Compound & Space group & Case & Functional & Remark & Work function [eV] \\
\hline
CoNi2Ga6 & P-3m1 & (10-10) surface, 3.5 Å film & r2SCAN & - & 4.21 \\
DyNi2Ge2 (dysprosium nickel germanide) & I4/mmm, #139 & (100)-oriented surface, 8.1 Å film & PBEsol & - & 4.20 \\
Fe$_{3}$Ga$_{2}$ & R$\bar{3}$m & (10$\bar{1}$1)-oriented surface, 12.5 Å thin film & PBEsol & - & 4.43 \\
Sc$_{6}$CN$_{2}$ & C2/m & (100)-oriented surface, 20.6 Å thin film & r2SCAN & - & 2.67 \\
Sc$_{6}$RuCo & I4/mmm & (100)-oriented surface, 4.4 Å thin film & PBEsol & - & 3.32 \\
BaLaFeO$_{4}$ & I4mm & (100)-oriented surface, 9.4 Å thin film & r2SCAN & - & 2.61 \\
PdSn & P6$_{3}$/mmc & (11$\bar{2}$0)-oriented surface, 4.1 Å thin film & HSE06 & - & 4.74 \\
Ti6CN2 & P42/mnm & (001) surface, 18.2 Å film & r2SCAN & - & 3.03 \\
PtPd$_{5}$GeSi$_{2}$ & Amm2 & (010)-oriented surface, 5.6 Å thin film & PBEsol & doubtful: the k-mesh, or the interpolation on it, may be too coarse & 4.78 \\
WPd4 & R-3m & (10-11) surface, 4.8 Å film & PBEsol & - & 4.95 \\
VCo2Ga3 & P4/mmm & (110) surface, 7.9 Å film & PBEsol & - & 4.66 \\
Ir$_{2}$Si & Pnma & (010)-oriented surface, 6.0 Å thin film & PBEsol & - & 5.17 \\